| crystal | space group | case | functional | net spin on the atom (in its Voronoi cell) [electrons] |
|---|---|---|---|---|
| monoclinic HfO2 | P21/c | La on Hf's site next to Ta on Hf's site, charge -1, spin 1/2, about C1 symmetry, nucleus: La with 7 O at 2.25 to 2.45 Å, part of the defect, 3.35 Å from the atom with the most spin | PBEsol on HSE06 geometries | 0.005 |